Computed values

CrCsP2O7 (space group #14); r2SCAN+U; ΔH_f -2.55 eV per atom
C12H10N2O3 (space group #2); r2SCAN+rVV10; ΔH_f -0.09 eV per atom
HfPdAu4 (space group C2/m); r²SCAN; ΔH_f -0.40 eV per atom
RuLaSb2 (space group #129); r2SCAN+rVV10; ΔH_f -0.81 eV per atom